Calculated properties

formula, system, theory, remark, result
amorphous indium gallium zinc oxide with an atomic ratio of In:Ga:Zn = 2:1:2, "O atom (bonded to 2 Ga and 1 Zn; 3.81 Å from the defect) at interstitial H (charge -1; as H on metal; nearest metals Zn at 1.7 Å, Zn at 1.7 Å, In at 2.7 Å, In at 3.2 Å and Zn at 3.4 Å)", HSE06 on r2SCAN geometries, such values missed their lab check; a learned potential made the glass; usually not the lowest form at this charge, ¹⁷O QCC (C_Q) -5.17 MHz
low-density amorphous structure of InGaZnO₄ at 5.53 grams per cubic centimetre, "O atom (bonded to 2 In, 1 Ga and 1 Zn; to 1 In, 1 Ga and 1 Zn without the defect; 3.95 Å from the defect) at an O vacancy holding one H (charge -1; as H on metal; the missing O was bonded to 1 Ga and 2 Zn; nearest metals Ga at 1.8 Å, Zn at 2.1 Å, Zn at 2.6 Å, In at 2.9 Å and Ga at 3.1 Å)", r²SCAN, "such values missed their lab check; a learned potential made the glass; the structure isn't a minimum in HSE06; it may ionize in a larger cell; metals trap two of the electrons, and in HSE06 such forms are almost never as stable as charge +1; includes a lasting rearrangement of the glass", ¹⁷O QCC (C_Q) 3.74 MHz; EFG asymmetry parameter η 0.27
amorphous In-Ga oxide (In:Ga = 1:5), "O atom (bonded to 2 In and 2 Ga; 2.68 Å from the defect) at an O vacancy holding one H (charge +1; as H on metal; the missing O was bonded to 1 In and 2 Ga; nearest metals Ga at 1.8 Å, In at 2.2 Å, Ga at 2.3 Å, Ga at 3.4 Å and Ga at 3.7 Å)", r²SCAN, such values missed their lab check; a learned potential made the glass, ¹⁷O QCC (C_Q) -3.24 MHz; EFG asymmetry parameter η 0.83
amorphous indium gallium zinc oxide with an atomic ratio of In:Ga:Zn = 1:1:2, "O atom (bonded to 2 In and 1 Zn; 3.03 Å from the defect) at an O vacancy (charge 0; the missing O was bonded to 2 In and 1 Ga; nearest metals In at 2.0 Å, In at 2.4 Å, Ga at 2.6 Å, Zn at 3.1 Å and In at 3.8 Å)", r²SCAN, such values missed their lab check; a learned potential made the glass, ¹⁷O QCC (C_Q) 6.11 MHz; EFG asymmetry parameter η 0.45
amorphous In-Ga-Zn oxide (In:Ga:Zn = 1:3:6), "O atom (bonded to 3 Zn; 2.84 Å from the defect) at an O vacancy holding two H (charge +2; as one H on metal and a hydroxyl; the missing O was bonded to 1 Ga and 3 Zn; nearest metals Ga at 1.8 Å, Zn at 2.1 Å, Zn at 2.3 Å, Zn at 2.8 Å and Zn at 3.3 Å)", r²SCAN, such values missed their lab check; a learned potential made the glass; the structure isn't a minimum in HSE06, ¹⁷O QCC (C_Q) 4.01 MHz; EFG asymmetry parameter η 0.44
a-In-Ga-O (cation ratio In:Ga = 2:1), "O atom (bonded to 2 In and 2 Ga; to 1 In and 2 Ga without the defect; 2.58 Å from the defect) at an O vacancy holding one H (charge -1; as H on metal; the missing O was bonded to 3 In and 1 Ga; nearest metals In at 1.7 Å, Ga at 2.2 Å, In at 2.2 Å, Ga at 2.5 Å and Ga at 3.5 Å)", r²SCAN, "such values missed their lab check; a learned potential made the glass; metals trap two of the electrons, and in HSE06 such forms are almost never as stable as charge +1; the sign means little, as η is near 1", ¹⁷O QCC (C_Q) 2.34 MHz; EFG asymmetry parameter η 0.97
amorphous indium gallium zinc oxide with an atomic ratio of In:Ga:Zn = 4:1:1, "O atom (bonded to 4 In; 3.56 Å from the defect) at an O vacancy (charge +2; the missing O was bonded to 3 In and 1 Zn; nearest metals In at 2.3 Å, In at 2.4 Å, In at 2.4 Å, Zn at 2.7 Å and Ga at 3.6 Å)", r²SCAN, such values missed their lab check; a learned potential made the glass; includes a lasting rearrangement of the glass, ¹⁷O QCC (C_Q) -0.76 MHz; EFG asymmetry parameter η 0.53
amorphous In-Ga-Zn oxide (In:Ga:Zn = 2:1:1), "O atom (bonded to 3 In and 1 Ga; 3.65 Å from the defect) at an O vacancy holding two H (charge 0; as two H on metals; the missing O was bonded to 3 In and 1 Zn; nearest metals In at 2.0 Å, In at 2.2 Å, In at 2.3 Å, Zn at 3.1 Å and Ga at 3.6 Å)", HSE06 on r2SCAN geometries, such values missed their lab check; a learned potential made the glass, ¹⁷O QCC (C_Q) -1.19 MHz
amorphous indium gallium zinc oxide with an atomic ratio of In:Ga:Zn = 1:3:2, "O atom (bonded to 1 Ga and 2 Zn at 1.81 to 1.88 Å), pristine, quenched model 4", LAK on r2SCAN geometries, such values missed their lab check; a learned potential made the glass, ¹⁷O QCC (C_Q) 4.55 MHz
amorphous indium gallium zinc oxide with an atomic ratio of In:Ga:Zn = 3:1:2, "O atom (bonded to 3 In and 1 Zn; 3.45 Å from the defect) at interstitial H (charge +1; as a hydroxyl; nearest metals In at 2.6 Å, In at 2.6 Å, In at 2.7 Å, In at 3.1 Å and In at 3.3 Å)", LAK on r2SCAN geometries, such values missed their lab check; a learned potential made the glass, ¹⁷O QCC (C_Q) 0.67 MHz
a-In-Zn-O (cation ratio In:Zn = 1:5), "O atom (bonded to 1 In and 3 Zn; 3.65 Å from the defect) at interstitial H (charge -1; as a hydroxyl; nearest metals In at 2.3 Å, Zn at 2.4 Å, Zn at 2.5 Å, Zn at 2.5 Å and Zn at 2.6 Å)", HSE06 on r2SCAN geometries, "such values missed their lab check; a learned potential made the glass; metals trap two of the electrons, and in HSE06 such forms are almost never as stable as charge +1", ¹⁷O QCC (C_Q) -2.54 MHz
amorphous indium gallium zinc oxide with an atomic ratio of In:Ga:Zn = 3:2:1, "O atom (of a hydroxyl; neighbours Ga at 2.15 Å (which has 6 O), In at 2.26 Å (5 O), In at 2.40 Å (5 O); H at 0.998 Å; 1.0 Å from the defect) at interstitial H (charge -1; as a hydroxyl; nearest metals Ga at 2.4 Å, Zn at 2.6 Å, In at 2.7 Å, Ga at 2.8 Å and In at 2.9 Å)", HSE06 on r2SCAN geometries, "such values missed their lab check; a learned potential made the glass; it may ionize in a larger cell; metals trap two of the electrons, and in HSE06 such forms are almost never as stable as charge +1", ¹⁷O QCC (C_Q) -4.39 MHz; EFG asymmetry parameter η 0.67
amorphous Ga-Zn oxide (Ga:Zn = 1:1), "O atom (bonded to 1 Ga and 2 Zn; 3.72 Å from the defect) at interstitial H (charge -1; as a hydroxyl; nearest metals Ga at 2.4 Å, Zn at 2.4 Å, Zn at 2.7 Å, Zn at 3.1 Å and Zn at 3.2 Å)", r²SCAN, "such values missed their lab check; a learned potential made the glass; metals trap two of the electrons, and in HSE06 such forms are almost never as stable as charge +1; includes a lasting rearrangement of the glass", ¹⁷O QCC (C_Q) 4.93 MHz; EFG asymmetry parameter η 0.29
a-In-Ga-O (cation ratio In:Ga = 1:1), "O atom (bonded to 2 In and 1 Ga at 1.84 to 2.10 Å), pristine, quenched model 3", LAK on r2SCAN geometries, such values missed their lab check; a learned potential made the glass, ¹⁷O QCC (C_Q) 4.96 MHz
amorphous In-Ga-Zn oxide (In:Ga:Zn = 3:1:1), "O atom (bonded to 4 In; 3.43 Å from the defect) at interstitial H (charge -1; as H on metal; nearest metals In at 1.9 Å, In at 2.1 Å, In at 2.9 Å, In at 3.2 Å and In at 3.7 Å)", r²SCAN, such values missed their lab check; a learned potential made the glass; usually not the lowest form at this charge; includes a lasting rearrangement of the glass, ¹⁷O QCC (C_Q) -2.95 MHz; EFG asymmetry parameter η 0.89
a-In-Zn-O (cation ratio In:Zn = 1:3), "O atom (bonded to 2 In and 2 Zn; 2.94 Å from the defect) at an O vacancy (charge +2; the missing O was bonded to 3 In and 1 Zn; nearest metals Zn at 1.7 Å, In at 2.6 Å, In at 2.7 Å, In at 2.8 Å and Zn at 3.2 Å)", r²SCAN, such values missed their lab check; a learned potential made the glass; includes a lasting rearrangement of the glass, ¹⁷O QCC (C_Q) -2.45 MHz; EFG asymmetry parameter η 0.63
amorphous In-Zn oxide (In:Zn = 1:2), "O atom (bonded to 3 In and 1 Zn at 2.03 to 2.34 Å), defect-free, quenched sample 1", LAK on r2SCAN geometries, such values missed their lab check; a learned potential made the glass, ¹⁷O QCC (C_Q) 2.28 MHz
non-crystalline Ga₂O₃, "O atom (bonded to 3 Ga; 3.58 Å from the defect) at interstitial H (charge -1; as H on metal; nearest metals Ga at 1.7 Å, Ga at 1.8 Å, Ga at 2.6 Å, Ga at 3.2 Å and Ga at 3.4 Å)", r²SCAN, such values missed their lab check; a learned potential made the glass; usually not the lowest form at this charge, ¹⁷O QCC (C_Q) 5.75 MHz; EFG asymmetry parameter η 0.37
a-In-Ga-O (cation ratio In:Ga = 3:1), "O atom (bonded to 4 In at 2.13 to 2.18 Å), pristine, quenched model 1", r²SCAN, "such values missed their lab check; a learned potential made the glass; the sign means little, as η is near 1", ¹⁷O QCC (C_Q) -2.06 MHz; EFG asymmetry parameter η 0.92
a-In-Zn-O (cation ratio In:Zn = 1:1), "O atom (bonded to 1 In and 3 Zn; 3.93 Å from the defect) at an O vacancy holding two H (charge 0; as two H on metals; the missing O was bonded to 3 In and 1 Zn; nearest metals Zn at 1.9 Å, In at 2.1 Å, In at 2.2 Å, In at 2.7 Å and Zn at 3.2 Å)", r²SCAN, "such values missed their lab check; a learned potential made the glass; the sign means little, as η is near 1", ¹⁷O QCC (C_Q) 2.61 MHz; EFG asymmetry parameter η 0.91
amorphous indium gallium zinc oxide with an atomic ratio of In:Ga:Zn = 1:1:4, "O atom (bonded to 1 Ga and 3 Zn; 3.84 Å from the defect) at an O vacancy (charge +2; the missing O was bonded to 2 In and 2 Zn; nearest metals Zn at 2.4 Å, In at 2.4 Å, In at 2.4 Å, Zn at 2.9 Å and Zn at 3.4 Å)", HSE06 on r2SCAN geometries, such values missed their lab check; a learned potential made the glass, ¹⁷O QCC (C_Q) -3.98 MHz
amorphous indium gallium zinc oxide with an atomic ratio of In:Ga:Zn = 5:1:3, "O atom (bonded to 3 In and 1 Ga; to 2 In and 1 Ga without the defect; 1.91 Å from the defect) at interstitial H (charge -1; as a hydroxyl; nearest metals In at 2.4 Å, In at 2.6 Å, In at 2.6 Å, Ga at 2.7 Å and In at 3.0 Å)", r²SCAN, "such values missed their lab check; a learned potential made the glass; the structure isn't a minimum in HSE06; it may ionize in a larger cell; metals trap two of the electrons, and in HSE06 such forms are almost never as stable as charge +1", ¹⁷O QCC (C_Q) 4.52 MHz; EFG asymmetry parameter η 0.14
amorphous indium gallium zinc oxide with an atomic ratio of In:Ga:Zn = 4:2:3, "O atom (bonded to 2 In and 2 Zn at 2.03 to 2.20 Å), pristine, quenched model 5", r²SCAN, such values missed their lab check; a learned potential made the glass, ¹⁷O QCC (C_Q) -1.82 MHz; EFG asymmetry parameter η 0.49
amorphous indium gallium zinc oxide with an atomic ratio of In:Ga:Zn = 10:1:1, "O atom (bonded to 3 In and 1 Zn; 3.08 Å from the defect) at an O vacancy (charge 0; the missing O was bonded to 3 In; nearest metals In at 1.3 Å, In at 1.9 Å, In at 2.5 Å, In at 3.6 Å and In at 3.6 Å)", LAK on r2SCAN geometries, such values missed their lab check; a learned potential made the glass; includes a lasting rearrangement of the glass, ¹⁷O QCC (C_Q) 2.20 MHz
amorphous indium gallium zinc oxide with an atomic ratio of In:Ga:Zn = 2:2:1, "O atom (bonded to 1 In and 2 Ga at 1.88 to 2.14 Å), pristine, quenched model 6", r2SCAN with semicore states, such values missed their lab check; a learned potential made the glass, ¹⁷O QCC (C_Q) 6.24 MHz